Computed values

r2SCAN+rVV10 gives MnNbTe₄ (#10) (cell parameters taken from IrMnTe₄) a mean nearest-neighbour distance of 2.729 Å and a mean bond length between the Nb site and its 6 nearest neighbours of 2.780 Å.
DFT-r2SCAN predicts that PbGeO₄ (#30) (cell parameters taken from SnGeO₄) has a mean nearest-neighbour distance of 1.851 Å and a mean bond length between the Pb site and its 6 nearest neighbours of 2.101 Å.
r2SCAN+D3(BJ) predicts that 1T-TaSe₂ (+1.6% strain along [112̄0], no Poisson relaxation) has a mean nearest-neighbour distance of 2.591 Å, a shortest Ta–neighbor distance in the first coordination shell of 2.591 Å and a distance from tantalum to the furthest atom in its first coordination sphere of 2.598 Å.
DFT-r2SCAN gives Al₂TiSr₃O₉ (#164) (+1% (0001) biaxial strain, out-of-plane dimension fixed) a mean nearest-neighbour distance of 2.078 Å, a shortest Al–neighbor distance in the first coordination shell of 1.911 Å and a distance from aluminum to the furthest atom in its first coordination sphere of 1.919 Å.
r2SCAN+rVV10 predicts that PtZrS₃Te (#156) (cell parameters taken from ZrHfS₃Te) has a mean nearest-neighbour distance of 2.549 Å and a mean bond length between the Pt site and its 6 nearest neighbours of 2.437 Å.
DFT-PBEsol gives Ir5Al4Ge (P4/mmm) (+2% uniaxial strain along [110], other dimensions held) a mean nearest-neighbour distance of 2.597 Å, a shortest Al–neighbor distance in the first coordination shell of 2.577 Å and a distance from aluminum to the furthest atom in its first coordination sphere of 3.265 Å.
DFT-r2SCAN gives B₂Al₄AsSb₅ (#156) (+2.25% shear, axes [0001] and [11̄00]) a mean nearest-neighbour distance of 2.435 Å, a shortest As–neighbor distance in the first coordination shell of 2.457 Å and a distance from arsenic to the furthest atom in its first coordination sphere of 2.496 Å.
DFT-r2SCAN predicts that Al₂PdF₆ (#225) (cell parameters taken from PdTl₂F₆) has a mean nearest-neighbour distance of 2.166 Å and a mean bond length between the Al site and its 12 nearest neighbours of 3.029 Å.
DFT-r2SCAN gives CoBi2O6 (P-31m) (+2.4% uniaxial strain along [0001], other dimensions held) (remark: doubtful: two programs disagree under PBEsol) a mean nearest-neighbour distance of 2.136 Å, a shortest O–neighbor distance in the first coordination shell of 2.135 Å and a distance from oxygen to the furthest atom in its first coordination sphere of 2.142 Å.
DFT-HSE06 gives cuprite (Cu₂O) (+4.5% shear, axes [110] and [001]) a mean nearest-neighbour distance of 1.853 Å, a shortest Cu–neighbor distance in the first coordination shell of 1.850 Å and a distance from copper to the furthest atom in its first coordination sphere of 1.859 Å.
DFT-r2SCAN gives Au₂YSi₂ (#139) (cell parameters taken from YFe₂Si₂) a mean nearest-neighbour distance of 2.384 Å and a mean bond length between the Au site and its 4 nearest neighbours of 2.372 Å.
DFT-HSE06 gives Ga₂Cu₂STe₃ (#5) (+2% (001) biaxial strain, out-of-plane dimension fixed) a mean nearest-neighbour distance of 2.469 Å, a shortest Ga–neighbor distance in the first coordination shell of 2.378 Å and a distance from gallium to the furthest atom in its first coordination sphere of 2.664 Å.